Calculations on the reaction Sr-O + H2 → Sr-H + H-O of one molecule with one Sr-O bond in non-crystalline SrTiO3 (at one 2.48 Å bond picked as typical, with the attacked Sr bonded to 6 O, and the leaving O to 1 Ti and 3 Sr at angles of 99°, 110° and 149° to the bond, in the product) with r²SCAN+rVV10 (remark: a learned potential made the glass; other bonds change too; reducing the cations instead may be far more favourable; the attacked bond doesn't fully break) yield a net atomic charge on the attacked Sr (Bader) of 1.60 e, a net Bader charge on the departing O of -1.38 e, a net Bader charge on the reacting molecule's attacking H of -0.64 e and a Bader charge q(H) of the transferred atom of 0.61 e.